Calculated properties

- H4PbNCl3 in R3, +3.38% shear strain between [1-100] and [0001]: DD-RSH-CAM theoretical smallest direct gap 4.796 eV